We ran rMS-RPBEl on MgAg₆Al (P4/mmm) and found that its cell volume per atom is 17.1 A^3/atom. We ran PBEsol on ZrNbAs (I4/mmm) ((001)-plane biaxial strain: -0.8%) (remark: doubtful) and found that its strain energy is 2.364 meV per atom.